Simulation summary

Crystal, Space group, Theory, Result
KMnClF2, P4/mmm, r2SCAN+U, energy separation to the next valence band of the same spin 0.31 eV
AgPd(BF4)2, C2/m, r2SCAN, energy separation to the next valence band of the same spin 0.21 eV; separation of the valence-band edges of the two spin channels 0.64 eV
Ac3Re2O10, C2/m, r2SCAN, energy separation to the next valence band of the same spin 0.89 eV
Ag2ZnF6, P21/c, r2SCAN, energy separation to the next valence band of the same spin 0.00 eV
Mn3In2Br8, C2/m, r2SCAN+U+rVV10, energy separation to the next valence band of the same spin 0.01 eV
K3PaU2As6, C2/m, r2SCAN+rVV10, energy separation to the next valence band of the same spin 0.13 eV
Mo2O5, Pmmn, r2SCAN+U+rVV10, energy separation to the next valence band of the same spin 0.00 eV
LiAgPuO4, Imma, r2SCAN, energy separation to the next valence band of the same spin 0.08 eV
NaLaEuH6, P3, r2SCAN, energy separation to the next valence band of the same spin 0.00 eV; separation of the valence-band edges of the two spin channels 2.88 eV
Tl2UPuSe4, P2/m, r2SCAN+rVV10, energy separation to the next valence band of the same spin 0.06 eV
CsAgBiF6, P1, r2SCAN, energy separation to the next valence band of the same spin 0.58 eV
YBr, R-3m, r2SCAN+rVV10, energy separation to the next valence band of the same spin 1.92 eV
Sr5Ru2N7, P-1, r2SCAN, energy separation to the next valence band of the same spin 0.00 eV
CoBr2·2H2O, C2/m, r2SCAN+U+rVV10, energy separation to the next valence band of the same spin 0.46 eV
SrBiCoRuO6, Pc, r2SCAN+U, energy separation to the next valence band of the same spin 0.00 eV
KReH2Cl8, P-1, r2SCAN+rVV10, energy separation to the next valence band of the same spin 0.07 eV